First-principles data

We ran rVV10 on Sn2Pb6Se5Te3 (space group Pm) and found that its mean distance from the Pb site to its 3 nearest neighbours is 3.111 Å.

When PbO (space group Pmn21) (in the SnO lattice) is calculated with PBE+D3(BJ) (remark: doubtful), the mean distance from the Pb site to its 3 nearest neighbours is 2.297 Å.